Simulation summary

[DFT-HSE06] oxygen vacancy with incorporated nitrogen near the interface of amorphous SiO2 on amorphous InGaZnO4, model 2, 0.5 Å into the a-InGaZnO4 from interface 2 (remark: one site in one model): total spin moment in charge state +3 = 2 μ_B, length of the shortest bond formed by the N atom, with O, charge state +3 = 1.268 Å, IAO charge of the N atom, charge state +3 = -0.15 e, highest Hirshfeld atomic spin density, on N, q = +3 = 1.30 μ_B
[TASK] SiO2/Si(111) (model 2), Si dangling bond (backed by three Si, a centre of the Pb family) near the interface, 1.1 Å from interface 2 on the Si side (remark: one site in one model; one charge is only metastable; the same calculation in HSE06 failed its lab check): thermodynamic charge-state transition energy (+1/0) from the top of the silicon valence band = -0.22 eV
[ωB97M-V/SMD//B3LYP-D4 with 12 explicit outer waters plus a DLPNO-CCSD(T) correction found without them] formation of [Sn(C3H4N2)(OH)(H2O)]⁺(aq) from [Sn(C3H4N2)(H2O)3]²⁺(aq) with release of H⁺ and H2O into solution, ligand, in any protonation state: imidazole (remark: the same calculation in ωB97M-V/SMD missed its lab check; the method's mean absolute error on like measurements is 1.9 log units): acid dissociation exponent at 25 °C = -1.2
[r2SCAN on HSE06 geometries] monoclinic HfO2 in P21/c, interstitial Co, charge +1, spin 1, about Ci symmetry, nucleus: O with 4 Hf at 2.16 to 2.26 Å, 3.1 Å from the atom with the most spin, mean of 2 alike (remark: in a test radical the isotropic part was over 25% off the all-electron value): ¹⁷O isotropic hyperfine coupling constant = 0.77 MHz, electron–nuclear dipolar coupling constant T for ¹⁷O (A∥ = A_iso + 2T) = -0.26 MHz
[DFT-r2SCAN] L10 NbIr, r2SCAN lattice parameters and atomic positions (remark: the lattice has imaginary phonons at 295 K in one or more functionals): areal ballistic conductance for transport normal to the (001) plane = 1.12 ×10¹⁵ S/m², areal ballistic conductance for transport normal to the (100) plane = 1.19 ×10¹⁵ S/m², areal ballistic conductance for transport normal to the (110) plane = 1.32 ×10¹⁵ S/m², areal ballistic conductance for transport normal to the (101) plane = 1.28 ×10¹⁵ S/m², areal ballistic conductance for transport normal to the (111) plane = 1.33 ×10¹⁵ S/m²
[ωB97M-V//ωB97X-D3(BJ)] dissociative (e,2e) reaction of gas-phase ScO(OH) leading to neutral Sc(OH) and the O⁺ ion (remark: not checked against measurements; spin-contaminated): 0 K thermochemical limit for the reaction = 20.32 eV
[ωB97X-D3(BJ)] gaseous Pt(MeCp)Me3⁻, doublet, rearranged, anion of: trimethyl(methylcyclopentadienyl)platinum: stockholder (Hirshfeld) charge on Pt = 0.36 e, Hirshfeld spin on Pt = 0.56
[ωB97M-V/SMD//B3LYP-D4] reaction in water in which peracetic acid oxidizes the Si–Si bond of SiH2F–SiH3 (a molecular model of silicon), microsolvated by 3 additional H2O, c(etchant) = 1 mol/L, oxidation in multiple steps (remark: this method missed its lab check): largest free energy barrier at 25 °C measured from the reactants or any preceding minimum = 76.2 kJ/mol, per-bond log10 TST rate (rate in s⁻¹) for 1 M etchant at T = 25 °C = -0.6, log_10 of the per-bond second-order Eyring rate constant (M⁻¹ s⁻¹) at 25 °C in the dilute limit = -0.6
[rev-vdW-DF2//r2SCAN+rVV10] Mo(110) with a terrace Br coverage of 0.9 nm⁻², etch step *Mo + *Br → MoBr(g) (the Mo is an adatom, and takes Br from the terrace), surface unit cell of 1.12 nm² (remark: not checked against measurements; a higher saddle may lie on the way; a lower path may exist): E_act = 0.49 eV, reverse barrier from the adsorbed products = 0.04 eV
[r2SCAN+rVV10] fluorinated monoclinic HfO2(-111), with 18.3 F per nm², reaction Hf* + 4 F* + 3 Sn(acac)2(g) → Hf vacancy + HfF(acac)3(g) + 3 SnF(acac)(g) at a top Hf atom (originally bonded to already come out onto the surface, 6.3 Å from its site, and has 6 F), in a rebuilt form of the surface, 1.31 nm² cell (remark: this method missed its lab check on which materials etch; the surface has many rebuilt forms, and lower ones may exist; the surface is metastable, as it has a lower form): overall reaction energy per removed atom = 1.85 eV
[transition-state theory with Eckart tunneling on PBE0-D3(BJ)//ωB97X-D3(BJ)] oxidative addition IrCl(CO)2(g) + H2(g) → IrH2Cl(CO)2(g) (remark: the same calculation in ωB97M-V missed its lab check on rates; overstated, as the saddle lies below the reactants; may be far slower at low pressure): log10 k at 100 °C (high-pressure limit, k in cm³ molecule⁻¹ s⁻¹) = -9.1, log10 k at 200 °C (high-pressure limit, k in cm³ molecule⁻¹ s⁻¹) = -9.4, log10 k at 300 °C (high-pressure limit, k in cm³ molecule⁻¹ s⁻¹) = -9.8, log10 k at 400 °C (high-pressure limit, k in cm³ molecule⁻¹ s⁻¹) = -10.0
[dielectric-dependent r2SCAN hybrid on r2SCAN geometries] InP in F-43m, Li interstitial at the In-core Lomer dislocation, Burgers vector 1/2⟨110⟩, line along ⟨110⟩, glide plane (001), core structure: 5/7 ring, one defect per 16.7 Å of line (remark: the same calculation in r2SCAN missed its lab check in Si; includes the potential of a charged line, which depends on the cell; the crystal between the cell's cores is strongly sheared): binding energy to the dislocation in charge state +1 (positive = attractive) = 0.49 eV
[PBE0-D3(BJ)/SMD//B3LYP-D4] Si–Ge bond oxidation by peracetic acid in water (SiH(GeH3)(SiH3)–GeH3 cluster model of SiGe), oxidation by a one-step mechanism, 1 mol dm⁻³ etchant, 3 explicit water molecules added (remark: this method missed its lab check): free energy of the pre-reaction complex with respect to the isolated reactants at 25 °C = 21.4 kJ/mol, Gibbs energy of the transition state relative to the separated reactants (Si-O forms, Ge-O forms, Si-Ge breaks, O-O breaks and H transfer, 25 °C) = 108.4 kJ/mol, relative Gibbs energy of the post-reaction complex (25 °C, separated reactants as zero) = -369.7 kJ/mol
[r2SCAN+rVV10//rev-vdW-DF2] Al(C2H5)(CH3)* → Al(C2H5)* + CH3* on Al-terminated Al3Ti(110) (remark: the same calculation in rev-vdW-DF2 missed its lab check; no saddle, as the path falls straight to the products; the top lies below the separated reactants or products): Ea along the proposed path (from the adsorbed reactant) = 0.01 eV
[a collision-limit estimate on ωB97M-V//PBE0-D3(BJ)] gas-phase reaction ZnH(SiH3) → ZnH + SiH3 (remark: not checked against measurements): log10 k∞ (s⁻¹), upper bound, 200 °C = -14.8, log10 k∞ (s⁻¹), upper bound, 300 °C = -9.2, log10 k∞ (s⁻¹), upper bound, 400 °C = -5.3
[ωB97M-V//PBE0-D3(BJ)] gas-phase reaction Ti(OiPr)4 + H2S → Ti(OiPr)3(SH) + iPrOH (remark: not checked against measurements): ΔrH(298 K) = 35.5 kJ/mol, ΔrG (298 K, 1 bar) = 24 kJ/mol, ΔrG (500 K, 1 bar) = 13 kJ/mol, ΔrG (700 K, 1 bar) = 2 kJ/mol
[ωB97X-D3(BJ)] gaseous ScFCl2⁻, doublet, anion of: dichlorofluoroscandium: harmonic vibrational frequency of mode 1 of 6 (ascending order) = 58 1/cm, harmonic vibrational frequency of mode 2 of 6 (ascending order) = 85 1/cm, harmonic vibrational frequency of mode 3 of 6 (ascending order) = 125 1/cm, harmonic vibrational frequency of mode 4 of 6 (ascending order) = 291 1/cm, harmonic vibrational frequency of mode 5 of 6 (ascending order) = 381 1/cm, harmonic vibrational frequency of mode 6 of 6 (ascending order) = 583 1/cm
[PBEsol on HSE06 geometries] diamond cubic Si in Fd-3m, interstitial Cr, charge +1, spin 5/2, about Td symmetry, nucleus: Si with 4 Si at 2.35 to 2.42 Å and 1 Cr at 2.75 Å, 2.75 Å from the atom with the most spin, mean of 6 alike: net unpaired spin inside the atomic Voronoi polyhedron = 0.073 electrons
[DFT-HSE06] Ga-site Ti with added H close to the a-Al2O3/a-InGa3Zn2O8 interface, 2.2 Å into the a-InGa3Zn2O8 from interface 1 (remark: one site in one model; one charge is only metastable; the glass itself may hold the carrier; this method missed its lab check): (+2/+1) charge transition level above the VBM of amorphous InGa3Zn2O8 = 3.07 eV, (+1/0) charge transition level above the VBM of amorphous InGa3Zn2O8 = 3.34 eV
[rev-vdW-DF2] loss of one H atom from adsorbed SiH2Cl to the Cu(111) surface, leaving SiHCl* and H* (remark: not checked against measurements): ΔrE for separately adsorbed species = 0.07 eV
[rev-vdW-DF2 on r2SCAN+rVV10 geometries] isolated Sr atom on defective free-standing ML 1T-SnS2 (one V_S, upper S sublayer) (remark: the same calculation in r2SCAN+rVV10 missed its lab check; the highest hop lies on one face, not in the crossing): energy at the top of the pass-through barrier, relative to the atom far from the sheet = -3.16 eV, saddle-point energy for permeation through the sheet, relative to an adatom on the pristine sheet = 0.57 eV
[PBEsol + Landauer transport] the (312) twin boundary in θ-CuAl2 (remark: the same calculation in r2SCAN missed its lab check on pure metals' clean boundaries; may include another fault beside the boundary): area-normalized resistance = 0.711 fΩ m², mean electron reflectivity = 41.4 %, Landauer G/A = 0.5822 ×10¹⁵ S/m²
[r2SCAN+rVV10//rev-vdW-DF2] surface step MoO2Cl2* + H* ⟶ MoO2Cl* + HCl* on Mo5Si3(110) terminated by Si (remark: the same calculation in rev-vdW-DF2 missed its lab check): activation barrier from reactants adsorbed at infinite separation = 1.63 eV
[B2GP-PLYP-D3(BJ)//ωB97X-D3(BJ)] gas-phase dissociative electron attachment e⁻ + SiMe2Et → SiMeEt + CH3⁻ (remark: not checked against measurements): 0 K thermochemical limit for the reaction = 2.72 eV